Simulation summary

crystal & symmetry & case & functional & calculated electronic band gap [eV] \\
\hline
tetragonal BaO$_{2}$ & I4/mmm, No. 139 & (100) face, 20.8 Å film & HSE12 & 3.41 \\
MgPb$_{2}$S$_{2}$Se & P$\bar{3}$m1, No. 164 & - & HSE06 & 0.81 \\